{"compound": "Co4MnS8", "space_group": "C2/m", "method": "r²SCAN", "shear modulus μ [GPa]": 44.9, "Young's modulus E [GPa]": 111, "transverse contraction ratio": 0.24, "ρ_calc [g/cc]": 4.48, "bulk modulus under hydrostatic loading [GPa]": 59.9, "universal anisotropy index A^U": 1.3}
{"compound": "Sr2Ni3CuGe4", "space_group": "P-4m2", "method": "r²SCAN", "shear modulus μ [GPa]": 44.6, "Young's modulus E [GPa]": 115, "transverse contraction ratio": 0.29, "ρ_calc [g/cc]": 6.70, "bulk modulus under hydrostatic loading [GPa]": 92.1, "universal anisotropy index A^U": 0.46}